Task: estimate the PBEsol result for Ruddlesden–Popper Ta2SrK2O7 (P = 9 GPa) (remark: without LO-TO splitting).
Answer: highest optical phonon frequency at Γ 836 1/cm

Task: estimate the GFN1-xTB (tight binding) result for PbSe2 [I4/mcm] (remark: without LO-TO splitting).
Answer: highest optical phonon frequency at Γ 300 1/cm